r2SCAN predicts that the (1 0 0) Mg4Se5Zn surface [P21] has an E_vac − E_VBM of 6.54 eV.

r2SCAN, for one domain at 0 K gives O6PaV3 [R3] an unsigned longitudinal piezoelectric modulus d in the c direction of 2.9 pC/N.

r2SCAN+U gives BeO4Rh2 [Pnma] a calculated min. direct gap of 1.37 eV and a calculated E_g^SOC of 1.31 eV.

HSE06 gives Cs2WO4 [Pnma] a cell volume per atom of 24.5 Å^3/atom.

Eliashberg theory (on r2SCAN's linear response, with PBEsol's spin-orbit correction) predicts that C2SiTa4 [Cmcm] has a λ⟨ω²⟩ (r2SCAN, with any SOC correction) of 460 meV² and a logarithmic moment ω_log of the Eliashberg spectral function at the r2SCAN level, after any spin-orbit correction of 18.0 meV.

r2SCAN+rVV10 predicts that CaSn4Te5 [R-3m] has a shear elastic modulus of 29 GPa and a Young's modulus of 72 GPa.

r2SCAN gives the (110) surface of MgZnTeSe [Pca21] a surface energy σ of 0.37 J/m^2.

r2SCANh gives CaO5SiSn [C2/c] a calculated bandgap of 5.24 eV.

r2SCAN+U predicts that MnCrO4 [Cmcm] has a calculated bandgap of 0.65 eV.

HSE06 gives AsCsNiO4 [R-3] (remark: without scattering by spins) a lattice thermal conductivity along the a axis at 300 K from the Boltzmann transport equation with HSE06 of 4.29 W/(m K), a b-axis lattice thermal conductivity at 300 K (HSE06, phonon BTE) of 4.29 W/(m K), a HSE06 κ_ph(300 K) along the crystallographic c axis from the Peierls–Boltzmann equation of 1.14 W/(m K), a mean phonon thermal conductivity κ_ph at 300 K for isotopically pure material (Boltzmann transport, HSE06) of 3.25 W/(m K) and a largest principal value of the lattice thermal conductivity tensor at 300 K (HSE06, phonon BTE) of 4.29 W/(m K).

ensemble Monte Carlo (on r2SCAN's valleys corrected by HSE06) gives AsZn [Pbca] (remark: with couplings borrowed from higher states) a percentage fall in electron velocity from its maximum on doubling the field of 15 %, a maximum electron drift velocity of 0.77 10⁷ cm/s, a field strength at which the electron drift velocity rises to 90% of its maximum of 17 kV/cm, an electron mobility parallel to the electric field (Monte Carlo) of 600 cm²/(V s), an average electron energy at 100 kV/cm of 0.441 eV and an average electron transit velocity for the first 50 nm traveled in a 100 kV/cm field of 1.54 10⁷ cm/s.

PBEsol-1/2 gives BeSnSb2 [I-42d] a direct–fundamental bandgap difference ΔE_g (PBEsol-1/2) of 0.19 eV.

r2SCAN gives AlCd3O4 [I-42m] a calculated bandgap of 0.00 eV.

r2SCAN gives B4CaTa [Pbam] a bulk elastic modulus of 184 GPa.

r2SCAN predicts that Co4Fe5 [I4/mmm] has a width of the hyperbolic energy window of 0.00 eV, a chroma in the L*a*b* color space of 2, a lightness in CIE L*a*b* colour space of 77, an a* value of 1, a color coordinate b* of 2 and a minimum principal-axis plasma energy ħω_p,min of 6.75 eV.

r2SCAN predicts that Cu4P3Sr [P4/mmm] has a cell volume per atom of 15.3 Å^3/atom.